Relaxed structures from a DFT study of the As vacancy at the As core of the Lomer edge dislocation in GaAs (F-43m)

They can include metastable forms and reference structures, such as a clean host or a free molecule. Learned potentials proposed many of the starting structures, and made any amorphous part.

The defect in the dipole's cell (As279Ga280, charge +1), relaxed in r2SCAN:
559
Lattice="19.9079 -20.1493 -2.0116 19.9108 20.1493 1.9971 0 0 16.0337" pbc="T T T"
Ga 19.988 -17.998 -0.022
As 22.076 -16.559 -0.02
As 18.137 -16.48 -0.03
Ga 24.45 -12.277 -0.019
Ga 16.558 -12.156 -0.008
Ga 20.46 -12.248 -0.017
Ga 12.639 -11.999 0.004
As 26.522 -10.873 -0.018
As 18.54 -10.761 -0.01
As 22.467 -10.81 -0.016
As 10.62 -10.692 0.007
As 14.644 -10.692 -0.002
Ga 8.622 -6.686 0.005
Ga 12.6 -6.686 -0.003
Ga 16.506 -6.574 -0.008
Ga 20.376 -6.484 -0.012
Ga 24.385 -6.466 -0.015
Ga 28.475 -6.355 -0.02
Ga 32.571 -6.343 -0.024
As 10.615 -5.374 0
As 6.718 -5.236 0.001
As 14.508 -5.233 -0.004
As 18.359 -5.043 -0.008
As 22.317 -5.031 -0.011
As 26.352 -4.969 -0.011
As 34.675 -4.928 -0.012
As 30.52 -4.818 -0.014
Ga 9.39 -1.249 -0.004
Ga 11.823 -1.25 0.001
Ga 5.55 -0.829 -0.005
Ga 15.669 -0.826 -0.005
Ga 1.542 -0.744 -0.007
Ga 19.687 -0.744 -0.005
Ga 23.729 -0.699 -0.003
Ga 37.314 -0.681 -0.025
Ga 27.831 -0.631 -0.001
As 19.6 -19.392 1.984
Ga 18.322 -15.085 1.983
Ga 22.281 -15.137 1.986
As 20.353 -13.664 1.989
As 24.365 -13.732 1.986
As 16.481 -13.535 1.992
Ga 18.543 -9.369 1.994
Ga 22.468 -9.366 1.989
Ga 26.512 -9.379 1.986
Ga 30.526 -9.379 1.982
Ga 10.616 -9.347 2.006
Ga 14.635 -9.345 1.999
As 8.608 -8.028 2.009
As 12.628 -8.028 2.002
As 16.584 -7.942 1.999
As 20.477 -7.905 1.994
As 24.469 -7.924 1.99
As 28.515 -7.853 1.985
Ga 10.602 -4.043 2.003
Ga 6.831 -3.874 2.007
Ga 14.381 -3.874 1.999
Ga 18.156 -3.632 1.996
Ga 22.126 -3.601 1.992
Ga 26.221 -3.508 1.992
Ga 34.788 -3.435 1.993
Ga 30.503 -3.284 1.982
As 8.781 -2.526 1.998
As 12.434 -2.526 2.008
As 5.113 -2.22 2
As 16.105 -2.217 2.001
As 20.039 -2.149 1.999
As 24.041 -2.119 1.999
As 36.996 -2.097 1.979
As 28.178 -1.99 2.027
As 32.799 -1.906 2
Ga 8.196 1.907 1.994
Ga 13.031 1.908 2.001
Ga 4.079 2.099 1.994
Ga 17.162 2.098 1.998
Ga 21.183 2.148 1.997
Ga 25.13 2.206 2.01
Ga 36.004 2.264 1.982
As 10.618 3.111 1.995
As 6.261 3.469 1.992
As 14.979 3.463 2
As 19.086 3.584 2
As 23.066 3.638 2
As 34.22 3.835 2.006
As 26.836 3.872 2.026
Ga 8.61 7.731 1.992
Ga 12.631 7.734 1.992
Ga 16.695 7.872 1.996
Ga 20.686 7.899 2
Ga 24.595 7.987 2.007
Ga 28.52 8.131 2.013
As 10.619 9.26 1.99
As 14.624 9.281 1.991
As 18.676 9.342 1.996
As 22.61 9.382 2.002
As 26.517 9.445 2.007
Ga 24.632 13.57 2.002
Ga 16.739 13.711 1.994
Ga 20.759 13.669 1.994
As 18.818 15.127 1.988
As 22.779 15.101 1.995
As 30.684 4.01 2.125
Ga 28.829 2.528 2.183
Ga 32.371 2.219 2.33
Ga 33.11 0.039 3.658
Ga 34.377 5.28 3.937
Ga 19.977 -17.998 3.992
As 22.067 -16.559 3.992
As 18.111 -16.491 3.995
Ga 24.448 -12.278 3.991
Ga 16.553 -12.154 3.992
Ga 20.459 -12.247 3.995
Ga 12.637 -11.996 4.006
As 26.521 -10.873 3.99
As 18.538 -10.762 3.998
As 22.466 -10.809 3.994
As 10.619 -10.69 4.01
As 14.642 -10.69 4.005
Ga 8.621 -6.687 4.013
Ga 12.598 -6.688 4.006
Ga 16.505 -6.574 4.002
Ga 20.375 -6.483 3.999
Ga 24.384 -6.465 3.995
Ga 28.475 -6.342 3.986
Ga 32.56 -6.329 3.977
As 10.614 -5.375 4.009
As 6.717 -5.236 4.01
As 14.507 -5.234 4.006
As 18.358 -5.043 4.002
As 22.316 -5.029 3.999
As 26.348 -4.965 3.995
As 34.669 -4.923 3.972
As 30.514 -4.797 3.98
Ga 9.39 -1.252 4.006
Ga 11.821 -1.253 4.01
Ga 5.559 -0.83 4.004
Ga 15.658 -0.827 4.004
Ga 1.566 -0.742 4.001
Ga 19.66 -0.744 4.002
Ga 23.667 -0.704 4.001
Ga 37.377 -0.685 3.977
Ga 27.76 -0.492 4.009
As 7.753 0.523 3.998
As 13.469 0.52 4.008
As 3.697 0.697 3.999
As 17.532 0.693 4.005
As 21.543 0.747 4.004
As 25.527 0.807 4.006
As 35.559 0.879 3.965
As 29.514 1.118 4.038
Ga 10.619 4.643 3.999
Ga 6.42 4.915 3.998
Ga 14.817 4.912 4.003
Ga 18.868 5.008 4.003
Ga 22.842 5.05 4.004
Ga 26.686 5.259 4.007
Ga 30.566 5.51 3.966
As 8.591 6.223 3.997
As 12.648 6.223 3.998
As 16.782 6.413 4.002
As 20.804 6.475 4.005
As 24.679 6.61 4.009
As 28.546 6.779 4.001
As 32.545 6.819 4.005
Ga 14.629 10.778 3.995
Ga 18.667 10.793 4
Ga 22.599 10.778 4.005
Ga 26.511 10.795 4.008
As 16.663 12.244 3.995
As 20.663 12.245 3.999
As 24.561 12.199 4.005
As 12.623 12.303 3.992
Ga 22.972 16.515 3.998
Ga 19.001 16.56 3.99
As 21.094 18.002 3.995
As 32.766 -1.735 5.754
Ga 34.738 -3.357 5.9
Ga 30.525 -3.227 5.946
Ga 28.786 2.515 5.863
As 19.563 -19.398 5.994
Ga 18.317 -15.093 6.003
Ga 22.277 -15.139 5.998
As 20.346 -13.667 6
As 24.361 -13.733 5.995
As 16.497 -13.514 6.01
Ga 10.614 -9.35 6.015
Ga 18.54 -9.37 6.003
Ga 22.467 -9.367 5.999
Ga 26.511 -9.379 5.993
Ga 30.526 -9.377 5.988
Ga 14.634 -9.347 6.01
As 8.607 -8.03 6.018
As 12.626 -8.031 6.011
As 16.582 -7.943 6.008
As 20.475 -7.906 6.003
As 24.467 -7.924 5.999
As 28.515 -7.853 5.986
Ga 10.601 -4.046 6.014
Ga 6.83 -3.877 6.018
Ga 14.38 -3.875 6.01
Ga 18.154 -3.633 6.007
Ga 22.123 -3.602 6.007
Ga 26.214 -3.511 6.001
As 8.78 -2.528 6.008
As 12.433 -2.529 6.017
As 5.112 -2.222 6.008
As 16.103 -2.219 6.009
As 20.036 -2.149 6.006
As 24.037 -2.119 6.002
As 36.992 -2.091 5.972
As 28.169 -1.993 5.971
Ga 8.193 1.907 6.004
Ga 13.028 1.907 6.011
Ga 4.072 2.099 6.005
Ga 17.158 2.097 6.009
Ga 21.174 2.147 6.009
Ga 25.109 2.207 5.999
Ga 35.99 2.204 5.982
As 10.616 3.11 6.005
As 6.256 3.468 6.002
As 14.976 3.462 6.01
As 19.08 3.583 6.01
As 23.052 3.64 6.012
As 26.806 3.882 6.001
As 34.353 3.951 5.991
As 30.448 4.231 5.983
Ga 8.609 7.732 6.001
Ga 12.629 7.733 6.001
Ga 16.694 7.872 6.004
Ga 20.686 7.899 6.008
Ga 24.594 7.988 6.009
Ga 28.525 8.13 5.996
As 10.618 9.26 5.998
As 14.622 9.281 5.998
As 18.675 9.342 6.004
As 22.609 9.383 6.009
As 26.518 9.443 6.008
Ga 24.631 13.57 6.01
Ga 16.738 13.718 5.995
Ga 20.758 13.671 6.003
As 18.816 15.13 5.996
As 22.778 15.102 6.003
Ga 32.299 2.885 6.364
As 34.656 -4.883 7.92
As 30.524 -4.792 7.943
Ga 33.249 -0.634 7.907
Ga 19.957 -18.004 8.001
As 22.053 -16.564 8
As 18.079 -16.511 8.001
Ga 20.455 -12.25 8.006
Ga 24.446 -12.278 7.999
Ga 16.554 -12.147 8.021
Ga 12.629 -12.006 8.019
As 26.52 -10.874 7.996
As 18.539 -10.759 8.011
As 22.463 -10.811 8.003
As 10.617 -10.692 8.021
As 14.634 -10.695 8.014
Ga 8.621 -6.693 8.025
Ga 12.597 -6.693 8.017
Ga 16.502 -6.578 8.015
Ga 20.372 -6.486 8.01
Ga 24.384 -6.467 8.005
Ga 28.48 -6.342 7.981
Ga 32.569 -6.324 7.972
As 10.613 -5.379 8.019
As 6.718 -5.241 8.021
As 14.505 -5.238 8.016
As 18.356 -5.046 8.012
As 22.315 -5.033 8.009
As 26.35 -4.969 8
Ga 11.822 -1.251 8.018
Ga 9.388 -1.249 8.013
Ga 5.549 -0.829 8.011
Ga 15.668 -0.826 8.012
Ga 1.541 -0.744 8.007
Ga 19.686 -0.744 8.009
Ga 23.726 -0.7 8.005
Ga 37.326 -0.688 7.984
Ga 27.817 -0.633 7.998
As 7.746 0.522 8.007
As 13.475 0.518 8.017
As 3.68 0.694 8.008
As 17.547 0.692 8.013
As 21.578 0.746 8.011
As 25.615 0.82 8.007
As 35.436 0.834 7.981
As 29.249 1.356 8.009
Ga 10.617 4.643 8.008
Ga 6.417 4.914 8.007
Ga 14.815 4.912 8.012
Ga 18.866 5.008 8.013
Ga 22.836 5.05 8.014
Ga 26.686 5.262 7.996
Ga 34.394 5.314 8.027
Ga 30.517 5.542 8.009
As 8.589 6.222 8.006
As 12.647 6.223 8.006
As 16.781 6.413 8.01
As 20.801 6.476 8.014
As 24.675 6.609 8.011
As 28.514 6.815 8.015
As 32.529 6.812 8.004
Ga 14.626 10.781 7.998
Ga 18.666 10.794 8.005
Ga 22.599 10.776 8.013
Ga 26.512 10.792 8.014
As 16.662 12.244 7.993
As 20.663 12.244 8.007
As 24.562 12.197 8.013
As 12.623 12.307 7.991
Ga 22.972 16.512 8.01
Ga 18.997 16.561 8
As 21.093 18 8
As 31.727 1.298 8.074
As 32.823 -2.002 9.946
As 19.557 -19.403 10.005
Ga 18.301 -15.101 10.009
Ga 22.271 -15.14 10.004
As 20.337 -13.675 10.006
As 24.358 -13.735 10.002
As 16.479 -13.528 10.021
Ga 10.614 -9.36 10.033
Ga 14.627 -9.359 10.026
Ga 18.537 -9.373 10.019
Ga 22.467 -9.366 10.006
Ga 26.513 -9.379 9.997
Ga 30.529 -9.378 9.992
As 8.609 -8.037 10.031
As 12.623 -8.036 10.024
As 16.576 -7.95 10.019
As 20.473 -7.908 10.014
As 24.468 -7.926 10.006
As 28.518 -7.853 9.986
Ga 10.603 -4.045 10.02
Ga 6.831 -3.875 10.025
Ga 14.382 -3.873 10.016
Ga 18.161 -3.631 10.014
Ga 22.134 -3.599 10.011
Ga 26.223 -3.519 10.007
Ga 34.817 -3.503 9.97
Ga 30.521 -3.352 9.976
As 8.781 -2.527 10.015
As 12.434 -2.527 10.025
As 5.112 -2.222 10.015
As 16.108 -2.218 10.017
As 20.046 -2.149 10.014
As 24.056 -2.116 10.011
As 36.99 -2.108 9.987
As 28.218 -2.02 10.009
Ga 8.187 1.907 10.012
Ga 13.031 1.906 10.018
Ga 4.061 2.097 10.013
Ga 17.165 2.096 10.016
Ga 21.183 2.144 10.016
Ga 25.125 2.196 10.015
Ga 35.93 2.2 9.997
Ga 28.787 2.671 10.03
As 10.615 3.109 10.013
As 6.249 3.466 10.01
As 14.98 3.461 10.018
As 19.087 3.582 10.018
As 23.063 3.636 10.019
As 26.766 3.926 10.026
As 34.284 3.926 10.018
As 30.516 4.276 10.038
Ga 8.608 7.732 10.008
Ga 12.629 7.734 10.008
Ga 16.693 7.873 10.011
Ga 20.685 7.899 10.017
Ga 24.594 7.985 10.017
Ga 28.514 8.143 10.029
As 10.618 9.26 10.003
As 14.622 9.282 10.003
As 18.675 9.342 10.009
As 22.609 9.381 10.017
As 26.509 9.451 10.024
Ga 24.636 13.56 10.024
Ga 16.724 13.737 9.974
Ga 20.759 13.667 10.011
As 18.817 15.13 10.002
As 22.783 15.095 10.014
Ga 32.252 2.685 10.068
Ga 19.959 -18.002 12.01
As 22.055 -16.563 12.007
As 18.079 -16.513 12.009
Ga 24.449 -12.277 12.005
Ga 16.546 -12.166 12.036
Ga 20.457 -12.248 12.006
As 26.522 -10.871 12.003
As 18.531 -10.769 12.021
As 22.465 -10.81 12.007
As 10.62 -10.7 12.042
As 14.632 -10.705 12.033
Ga 8.623 -6.689 12.032
Ga 12.599 -6.689 12.023
Ga 16.505 -6.575 12.018
Ga 20.377 -6.482 12.016
Ga 24.385 -6.467 12.011
Ga 28.473 -6.368 11.998
Ga 32.578 -6.364 11.991
As 10.615 -5.375 12.026
As 6.719 -5.238 12.027
As 14.507 -5.234 12.022
As 18.359 -5.043 12.018
As 22.32 -5.028 12.015
As 26.356 -4.972 12.01
As 34.691 -4.962 11.979
As 30.524 -4.844 11.985
Ga 11.823 -1.25 12.026
Ga 9.389 -1.248 12.021
Ga 5.548 -0.829 12.02
Ga 15.671 -0.826 12.02
Ga 1.539 -0.745 12.017
Ga 19.69 -0.744 12.019
Ga 23.731 -0.702 12.019
Ga 37.321 -0.698 11.997
Ga 27.822 -0.626 12.017
Ga 33.234 -0.62 11.962
As 7.746 0.522 12.015
As 13.477 0.518 12.025
As 3.678 0.693 12.017
As 17.551 0.691 12.022
As 21.584 0.745 12.021
As 25.621 0.817 12.022
As 35.432 0.822 12
As 29.283 1.341 12.041
Ga 10.618 4.643 12.016
Ga 6.414 4.914 12.014
Ga 14.817 4.912 12.019
Ga 18.869 5.008 12.021
Ga 22.841 5.048 12.025
Ga 26.68 5.286 12.038
Ga 34.376 5.291 12.031
As 8.588 6.222 12.013
As 12.648 6.223 12.014
As 16.783 6.414 12.018
As 20.803 6.475 12.022
As 24.668 6.62 12.03
As 28.52 6.82 12.043
As 32.537 6.822 12.029
Ga 14.631 10.781 12.002
Ga 18.664 10.799 12.005
Ga 22.603 10.772 12.024
Ga 26.521 10.776 12.045
As 20.667 12.242 12.015
As 24.571 12.186 12.03
As 12.627 12.305 11.989
As 16.66 12.254 11.985
Ga 22.973 16.513 12.015
Ga 19.004 16.558 12.007
As 21.093 17.999 12.009
Ga 12.628 -12.02 12.054
As 31.765 1.336 12.058
Ga 30.528 5.558 12.058
As 32.823 -2.037 13.949
As 19.563 -19.4 14.012
Ga 18.324 -15.084 14.002
Ga 22.281 -15.137 14.009
As 20.352 -13.663 14.008
As 24.365 -13.732 14.009
As 16.471 -13.55 14.037
Ga 18.542 -9.37 14.019
Ga 22.468 -9.367 14.013
Ga 26.512 -9.382 14.01
Ga 30.528 -9.382 14.007
Ga 10.616 -9.349 14.039
Ga 14.635 -9.347 14.027
As 8.608 -8.03 14.036
As 12.628 -8.029 14.029
As 16.584 -7.943 14.023
As 20.476 -7.906 14.018
As 24.469 -7.926 14.014
As 28.516 -7.858 14.008
Ga 10.603 -4.043 14.028
Ga 6.832 -3.874 14.032
Ga 14.383 -3.872 14.024
Ga 18.161 -3.631 14.022
Ga 22.135 -3.598 14.021
Ga 26.225 -3.52 14.017
Ga 34.826 -3.516 13.989
Ga 30.518 -3.361 13.993
As 8.782 -2.526 14.023
As 12.435 -2.526 14.033
As 5.113 -2.221 14.024
As 16.109 -2.218 14.026
As 20.046 -2.149 14.024
As 24.057 -2.117 14.023
As 36.99 -2.11 14.004
As 28.221 -2.025 14.017
Ga 8.189 1.907 14.02
Ga 13.033 1.907 14.026
Ga 4.063 2.097 14.021
Ga 17.166 2.096 14.024
Ga 21.186 2.144 14.025
Ga 25.13 2.195 14.035
Ga 35.928 2.193 14.024
As 10.616 3.11 14.021
As 6.25 3.467 14.018
As 14.981 3.462 14.026
As 19.089 3.582 14.026
As 23.067 3.635 14.028
As 26.78 3.915 14.042
As 34.284 3.918 14.032
Ga 8.61 7.733 14.015
Ga 12.631 7.736 14.015
Ga 16.695 7.875 14.019
Ga 20.685 7.903 14.024
Ga 24.6 7.984 14.043
As 10.62 9.262 14.011
As 14.624 9.285 14.011
As 18.673 9.349 14.015
As 22.614 9.38 14.031
Ga 24.634 13.567 14.028
Ga 16.753 13.692 14.003
Ga 20.762 13.668 14.019
As 18.82 15.126 14.012
As 22.782 15.1 14.019
Ga 28.804 2.656 14.073
Ga 32.26 2.666 14.081
As 30.53 4.263 14.07
Ga 28.542 8.097 14.086
As 26.535 9.423 14.055
Ga 33.187 -0.65 15.953
As 7.748 0.523 16.024
As 13.476 0.519 16.033
As 3.682 0.695 16.025
As 17.548 0.692 16.03
As 21.58 0.745 16.029
As 25.62 0.813 16.036
As 35.426 0.83 16.027
Ga 10.62 4.644 16.023
Ga 6.42 4.915 16.021
Ga 14.818 4.913 16.027
Ga 18.871 5.009 16.028
Ga 22.846 5.05 16.032
As 8.591 6.224 16.021
As 12.649 6.225 16.021
As 16.785 6.415 16.025
As 20.807 6.477 16.028
As 24.69 6.602 16.045
Ga 14.632 10.775 16.019
Ga 18.667 10.792 16.025
Ga 22.6 10.777 16.032
Ga 26.512 10.794 16.04
As 16.665 12.243 16.02
As 20.664 12.244 16.024
As 24.562 12.198 16.032
As 12.627 12.298 16.017
Ga 22.973 16.514 16.024
Ga 19.004 16.558 16.017
As 21.093 17.999 16.019
As 29.287 1.328 16.079
As 31.766 1.321 16.081
Ga 34.368 5.249 16.067
Ga 26.706 5.255 16.07
As 28.591 6.735 16.091
As 32.535 6.787 16.055
Ga 30.596 5.409 16.177
